Q: What does r2SCAN give for Li4Y3BiS8 (space group R-3m)?
A: The E_f is -1.80 eV per atom.

Q: What does r2SCAN give for Sc3InP (space group Pm-3m)?
A: The E_f is -0.86 eV per atom.

Task: estimate the r2SCAN result for Sr2Pd5P2 (strontium palladium phosphide) (space group P4/mmm).
Answer: E_f -0.76 eV per atom

Q: What does r2SCAN give for Ti4AlSb (titanium aluminum antimonide) (space group C2/m)?
A: The E_f is -0.38 eV per atom.

Q: What does r2SCAN give for YTaRu2 (space group P4/mmm)?
A: The E_f is -0.46 eV per atom.

Task: estimate the r²SCAN+rVV10 result for Rb2BaCdBr6 (rubidium barium cadmium bromide) (space group P21/c).
Answer: E_f -1.84 eV per atom

Q: What does r²SCAN+rVV10 give for Na4I3Br (space group P2/c)?
A: The E_f is -1.54 eV per atom.

Task: estimate the r2SCAN result for the Ti-In compound Ti4In (space group Immm).
Answer: E_f -0.11 eV per atom

Task: estimate the r2SCAN result for the Y-Sc-Zn-Sn compound YScZn2Sn2 (space group P63/mmc).
Answer: E_f -0.61 eV per atom

Q: What does r²SCAN+rVV10 give for Na2Au2ThTe4 (space group C2/m)?
A: The E_f is -0.86 eV per atom.

Task: estimate the r2SCAN result for the Zr-Fe-Pd compound Zr3FePd12 (space group P4/mmm).
Answer: E_f -0.68 eV per atom

Task: estimate the r2SCAN result for Lu6Cu23 (space group Fm-3m).
Answer: E_f -0.20 eV per atom

Q: What does r²SCAN+rVV10 give for KNaIrBr6 (potassium sodium iridium bromide) (space group P312)?
A: The E_f is -0.94 eV per atom.

Q: What does r²SCAN+rVV10 give for RbCuZnSe2 (space group Cmme)?
A: The E_f is -0.81 eV per atom.

Task: estimate the r2SCAN result for BiB2O4F (space group P32).
Answer: E_f -2.37 eV per atom

Task: estimate the r²SCAN+rVV10 result for C14H21NO3Si (space group P-1).
Answer: E_f -0.16 eV per atom

Task: estimate the r2SCAN result for HfTiP (space group Pnma).
Answer: E_f -1.21 eV per atom

Q: What does r2SCAN give for MgPtGe2 (magnesium platinum germanide) (space group Cmcm)?
A: The E_f is -0.40 eV per atom.

Task: estimate the r²SCAN+U+rVV10 result for Na3Tl3VBr8 (space group R-3m).
Answer: E_f -1.30 eV per atom

Task: estimate the r²SCAN+U result for BaNpHfO6 (barium neptunium hafnium oxide) (space group P-31c).
Answer: E_f -3.36 eV per atom

Q: What does r2SCAN give for the Ba-Pd-Ga compound Ba3Pd4Ga4 (space group I-43m)?
A: The E_f is -0.66 eV per atom.

Task: estimate the r2SCAN result for GaAg2SbS4 (space group Pmn21).
Answer: E_f -0.39 eV per atom

Q: What does r2SCAN give for Tb5Dy3N8 (terbium dysprosium nitride) (space group R-3m)?
A: The E_f is -1.96 eV per atom.

Q: What does r2SCAN give for La2Zn5Al (space group Cmcm)?
A: The E_f is -0.40 eV per atom.